Calculated properties

Q: What does HSE06 on r²SCAN geometries give for AlSb (F-43m) with Cd on 6.25% of the Al sites (1.1×10²¹ cm⁻³) (periodic array of neutral dopants, at the undoped r2SCAN+rVV10 lattice, no spin-orbit coupling) (remark: this method missed its lab check)?
A: The optical m* (undoped host, RBA, same hole density p) is 0.437 mₑ and the unscreened plasma energy of the undoped host in the rigid-band approximation at the same hole concentration is 1.84 eV.

Task: estimate the TASK on r²SCAN geometries result for tin-doped α-Ga₂O₃ (R-3c), 6.25% Ga-site substitution, 2.6×10²¹ cm⁻³ (neutral dopants on a regular lattice, r2SCAN cell of the dopant-free crystal, SOC off) (remark: the same calculation in HSE06 missed its lab check).
Answer: optical effective mass for the same electron doping modeled by a rigid Fermi-level shift in the undoped host 0.539 mₑ and unscreened free-carrier plasma energy from rigid filling of the undoped host's conduction bands to the same electron concentration 2.57 eV

Task: estimate the TASK on r²SCAN geometries result for S-substituted BAs (F-43m, As-site dopant fraction 6.25%, dopant concentration 2.3×10²¹ cm⁻³) (neutral dopants on a regular lattice, r2SCAN cell of the dopant-free crystal, SOC off) (remark: the same calculation in HSE06 missed its lab check).
Answer: optical effective mass for the same electron doping modeled by a rigid Fermi-level shift in the undoped host 0.388 mₑ and unscreened free-carrier plasma energy from rigid filling of the undoped host's conduction bands to the same electron concentration 2.85 eV

Q: What does HSE06 on r²SCAN geometries give for oxygen-doped cubic BN (space group F-43m), 1.56% N-site substitution, 1.3×10²¹ cm⁻³ (neutral dopants on a regular lattice, r2SCAN cell of the dopant-free crystal, SOC off) (remark: this method missed its lab check)?
A: The optical effective mass for the same electron doping modeled by a rigid Fermi-level shift in the undoped host is 0.407 mₑ and the unscreened free-carrier plasma energy from rigid filling of the undoped host's conduction bands to the same electron concentration is 2.12 eV.

Q: What does r2SCAN meta-GGA give for Cd-substituted SiGe (F-43m, Ge-site dopant fraction 6.25%, dopant concentration 1.5×10²¹ cm⁻³) (ordered alloy, neutral dopants in a periodic supercell, undoped r2SCAN lattice parameters, without SOC) (remark: the same calculation in HSE06 missed its lab check)?
A: The optical m* (undoped host, RBA, same hole density p) is 0.390 mₑ and the unscreened plasma energy of the undoped host in the rigid-band approximation at the same hole concentration is 3.22 eV.

Q: What does r2SCAN meta-GGA give for heavily doped AlP (F-43m) with 3.12% substitution of P by S ([S] = 7.6×10²⁰ cm⁻³) (neutral dopants on a regular lattice, r2SCAN cell of the dopant-free crystal, SOC off) (remark: the same calculation in HSE06 missed its lab check)?
A: The optical effective mass for the same electron doping modeled by a rigid Fermi-level shift in the undoped host is 0.422 mₑ and the unscreened free-carrier plasma energy from rigid filling of the undoped host's conduction bands to the same electron concentration is 1.58 eV.

Q: What does r2SCAN meta-GGA give for α-Ga2O3 (R-3c) with H on 1.04% of the O sites (6.5×10²⁰ cm⁻³) (periodic array of neutral dopants, at the undoped r2SCAN lattice, no spin-orbit coupling) (remark: the same calculation in HSE06 missed its lab check)?
A: The optical effective mass for the same electron doping modeled by a rigid Fermi-level shift in the undoped host is 0.374 mₑ and the unscreened free-carrier plasma energy from rigid filling of the undoped host's conduction bands to the same electron concentration is 1.55 eV.

Task: estimate the LAK on r²SCAN geometries result for Mg-substituted AlSb (F-43m, Al-site dopant fraction 6.25%, dopant concentration 1.1×10²¹ cm⁻³) (ordered neutral dopants, r2SCAN+rVV10 lattice parameters of the pristine host, spin-orbit coupling neglected) (remark: the same calculation in HSE06 missed its lab check).
Answer: optical m* (undoped host, RBA, same hole density p) 0.446 mₑ and unscreened plasma energy of the undoped host in the rigid-band approximation at the same hole concentration 1.82 eV